Calculated properties

1. As1 Ba1 O6 V1 (P312): DFT (r2SCAN) Eg (r2SCAN, no SOC) 1.77 eV
2. Cs1 Na2 Rb1 S2 (P4mm): DFT (r2SCAN) Eg (r2SCAN, no SOC) 3.05 eV
3. Au1 Ga1 Te4 Zn2 (I-42m): DFT (r2SCAN) Eg (r2SCAN, no SOC) 0.87 eV
4. Cs2 O3 Rb1 Tl1 (C2/m): DFT (r2SCAN) Eg (r2SCAN, no SOC) 2.12 eV
5. Na4Sc3InS8 (R-3m): DFT (r2SCAN) Eg (r2SCAN, no SOC) 1.71 eV
6. Pa1 Te4 Tl3 (Cmmm): DFT (r2SCAN) Eg (r2SCAN, no SOC) 0.16 eV
7. Os1 S1 Sb1 (P2_1/c): DFT (r2SCAN) Eg (r2SCAN, no SOC) 1.34 eV [measured: band gap = 1.2 eV (thermal gap, from data above 700 K, resistivity vs temperature)]
8. F8 Hf1 Hg1 Li2 (I-4): DFT (r2SCAN) Eg (r2SCAN, no SOC) 4.60 eV
9. Ba3 P14 (P2_1/c): DFT (r2SCAN) Eg (r2SCAN, no SOC) 2.00 eV
10. Bi2 O12 S3 (P2_1/c): DFT (r2SCAN) Eg (r2SCAN, no SOC) 4.71 eV
11. Ba1 F7 V1 (P2_1/m): DFT (r2SCAN) Eg (r2SCAN, no SOC) 2.73 eV
12. Br6 K2 Mg1 Sr1 (P2_1/c): DFT (r2SCAN) Eg (r2SCAN, no SOC) 5.19 eV
13. C7H7N3OS (P-1): DFT (r2SCAN) Eg (r2SCAN, no SOC) 2.96 eV
14. Li3PaI2Cl6 (C2/m): DFT (r2SCAN) Eg (r2SCAN, no SOC) 1.05 eV
15. Be1 Li1 O4 P1 (R3): DFT (r2SCAN) Eg (r2SCAN, no SOC) 7.07 eV
16. Cs2 F8 Hg3 (C2/m): DFT (r2SCAN) Eg (r2SCAN, no SOC) 2.52 eV
17. Cd2 I6 Mg1 (C2/m): DFT (r2SCAN) Eg (r2SCAN, no SOC) 2.64 eV
18. Ba10 Cl4 I1 N5 (R-3m): DFT (r2SCAN) Eg (r2SCAN, no SOC) 1.23 eV
19. Cl12 Mg3 Rb4 Sn1 (Im-3m): DFT (r2SCAN) Eg (r2SCAN, no SOC) 4.14 eV
20. ZnInF5·7H2O (P-1): DFT (r2SCAN) Eg (r2SCAN, no SOC) 4.88 eV
21. C8H16Ba2O14 (P-1): DFT (r2SCAN) Eg (r2SCAN, no SOC) 5.01 eV
22. N6 Sc5 Y1 (C2/m): DFT (r2SCAN) Eg (r2SCAN, no SOC) 0.38 eV
23. ordered K0.2Na0.8F (C2/m): DFT (r2SCAN) Eg (r2SCAN, no SOC) 7.06 eV
24. S8 Sn1 Tl3 Y3 (R-3m): DFT (r2SCAN) Eg (r2SCAN, no SOC) 0.27 eV